First-principles data

| compound | case | theory | remark | result |
|---|---|---|---|---|
| Si3N4 (amorphous, surface F: 4.3 nm⁻², surface NH: 4.3 nm⁻²) | etch step (*N)3SiF + HF(g) + NH3(g) → (*N)2SiF2 + *NH + NH3(g) (HF breaking the Si-N back bond, with NH3 as the proton's relay), at the Si atom initially bonded to one F (1.58 Å) and three N (1.73, 1.77, 1.80 Å), 1.80 Å bond cleaved, 1.16 nm² surface cell | rev-vdW-DF2//r2SCAN+rVV10 | not checked against measurements; one patch of a glass that a learned potential made; one site of one small amorphous model; the surface is metastable, as it has a lower form | simultaneous adsorption energy of both reactant molecules (below zero when bound) -1.35 eV |
| α-quartz SiO2(10-10) surface with 7.6 vicinal Si-OH groups per nm² | etch step (*O)3Si(OH) + HF(g) + HF(g) → (*O)2SiF(OH) + *OH + HF(g) (HF breaking the Si-O back bond, with a second HF as the proton's relay), 1.31 nm² supercell | rev-vdW-DF2//r2SCAN+rVV10 | not checked against measurements | simultaneous adsorption energy of both reactant molecules (below zero when bound) -1.10 eV; overall reaction energy (isolated reactants to isolated products) 1.46 eV; reaction energy ΔE at the most favourable site found (isolated reactants to isolated products) -0.36 eV; energy of the adsorbed products relative to the separated reactants 0.70 eV |